LDA predicts that Ruddlesden-Popper Ba3Ti2O7 (stress-free, space group Fmm2, the ideal Ruddlesden-Popper cell's axes a ≤ b, single domain at 0 K and fixed strain) (remark: the same calculation in r2SCAN+rVV10 missed its lab check; functionals disagree over twofold along one direction; functionals disagree on how polar it is; the cell is polar, so this may be a frozen ferroelectric's response) has a static κ along the a axis of 253, a static permittivity in the b direction of 253 and a static dielectric constant along c of 27.4.